First-principles data

The reaction SiH2(g) → SiH2* (addition to dangling bonds; the Si atom bridges the two sites) at two neighbouring rebonded atoms at a step's foot (bare Si and bare Si) on clean vicinal Si(001)-2×1 with rebonded SB steps (A = 4.73 nm² per surface cell) was studied in rev-vdW-DF2//r2SCAN+rVV10 (remark: not checked against measurements; a structure isn't fully relaxed; its electronic state is in doubt; the steps were kept buckled, though a level form with spins is lower in some methods), where its energy change on going from the separated reactants to the product equals -3.58 eV. The etch step (*Ge)(*GeH)2GeH + HCl(g) → (*Ge)(*GeH)2GeCl + H2(g) (HCl replacing H) on (110) surface of germanium with every outermost atom terminated by a single hydrogen atom (simulation cell of 1.36 nm²) was studied in RPBE//r2SCAN+rVV10 (remark: not checked against measurements; a state may be no true minimum), where its energy of the adsorbed products relative to the separated reactants equals -0.49 eV and its E<sub>des</sub> of the gaseous product equals 0.01 eV. Within r2SCAN+rVV10//rev-vdW-DF2, the reaction Cu(cyclo[CCHCHCHCH])* → Cu* + cyclo[CCHCHCHCH]* on Al-terminated θ-CuAl2(001) (remark: this method puts whole depositions too far uphill; the surface itself rearranges) is found to have a ΔE of reaction with adsorbates at infinite separation of -0.08 eV. Within rev-vdW-DF2//r2SCAN+rVV10, the reaction O-[C6H11]* + MoCl5 → O-MoCl4* + [C6H11]Cl at a full inhibitor layer of 3-hexyne (bound by hexyne + H* → C6H11*; 2.7 per nm²) on amorphous TiO<sub>2</sub> film surface with an areal OH density of 4.1/nm² (A = 1.46 nm² per cell) (remark: not checked against measurements; one patch of a glass that a learned potential made; the separated products may be too high) is found to have a reaction energy including product desorption, relative to the separated reactants of -0.66 eV. the reaction CH3NH* → CH3N* + H* on Mo(111) was studied in RPBE//rev-vdW-DF2 (remark: not checked against measurements), where its ΔE of reaction with adsorbates at infinite separation equals -0.02 eV. The reaction Ru(tmm)(CO)3 → Ru(tmm)(CO)2* + CO (Ru(tmm)(CO)3 = tricarbonyl(trimethylenemethane)ruthenium) at a full inhibitor layer of 2,2,6,6-tetramethyl-3,5-heptanedione (enol) (bound by Hthd + OH* → C11H19O2* + H2O; 1.4 per nm²) on amorphous SiO<sub>2</sub> film surface with an areal OH density of 4.1/nm² (A = 1.45 nm² per cell) was studied in optB88-vdW//r2SCAN+rVV10 (remark: not checked against measurements; one patch of a glass that a learned potential made; the reference layer relaxed to a lower form; the separated products may be too high; the slab has a lower form), where its reaction energy including product desorption, relative to the separated reactants equals 1.20 eV. the reaction RuCl(CO)* → RuCl* + CO* on Ru(0001) was studied in r2SCAN+rVV10//rev-vdW-DF2 (remark: this method puts whole depositions too far uphill), where its ΔE of reaction with adsorbates at infinite separation equals 0.08 eV. The reaction O-H* + HfCl4 → O-HfCl3* + HCl (first ligand exchange) on hydroxylated α-Al2O3(0001), with 5.1 terminal OH and 5.1 bridging OH per nm² (in-plane supercell area of 1.37 nm²) was studied in HSE06-D3(BJ)//r2SCAN+rVV10 (remark: not checked against measurements), where its energy of reaction ΔE<sub>r</sub> (reactants and products both separated) equals -0.61 eV, its ΔE (separated reactants → adsorbed products, before desorption) equals -0.82 eV and its ΔE<sub>des</sub> (gaseous product) equals 0.21 eV.